Computed values

compound, space group, case, functional, result
Cu6Ni2O7, Fm-3m, -, r²SCAN, volume 9.6 Å³/atom
Cu2Ni2Te5Se, #59, "(100) face, slab: large", r²SCAN, adsorption energy of O by r2SCAN 1.69 eV; adsorption energy of OH by r2SCAN 0.34 eV; adsorption energy of O less that of OH by r2SCAN 1.34 eV
Pb2GeO6, #150, Cu interstitial defect (Cu_i), r²SCAN, binding energy of one added Cu atom 0.01 eV; volume that one added Cu atom takes up 21.5 Å³; change of the cell's net moment with one Cu atom added 0.75 μB
Bi2O2(SO4), #15, -, HSE06, calculated least direct gap 4.48 eV; calculated band gap with spin-orbit coupling 3.56 eV; density 7.59 g/cm³; energy above competing phases -21 meV/atom
RbAl3Sn2As6, #119, -, "a learned potential, on slabs that it relaxed and DFT didn't", "mean surface energy of the equilibrium shape, from slabs that a learned potential relaxed and DFT didn't 0.57 J/m²; share of the equilibrium shape on its main form of face, from slabs that a learned potential relaxed and DFT didn't 37 %; flatness of the equilibrium shape, from slabs that a learned potential relaxed and DFT didn't 1.5; elongation of the equilibrium shape, from slabs that a learned potential relaxed and DFT didn't 1; sphericity of the equilibrium shape, from slabs that a learned potential relaxed and DFT didn't 0.90"
Ti2Au2C, #166, -, r²SCAN, bulk modulus 155 GPa
VP2, I4/mcm, (101) surface, r²SCAN, work function 4.66 eV
CaCo3As8O16, #117, native O interstitial (O_i), r2SCAN+U, binding energy of one added O atom 1.09 eV; volume that one added O atom takes up 2.4 Å³; change of the cell's net moment with one O atom added 0.00 μB; size of the change of volume on adding one O atom 2.4 Å³
CoIr2, P-3m1, -, r²SCAN, largest atomic moment 2.00 μB; magnetisation 0.00 T; size of the spin polarisation at Fermi level 0.00 %; lead of parallel spins over the best other order -25 meV per magnetic atom
Mo3OsIr3, #176, -, r2SCAN+rVV10, bulk modulus 347 GPa
Bi2Si2O7, C2/m, -, r²SCAN, density 6.38 g/cm³; energy above competing phases 53 meV/atom; cohesive energy 5.31 eV/atom
CaIn2Te2Se2, #166, (0001) face, r2SCAN+rVV10, surface energy 0.12 J/m2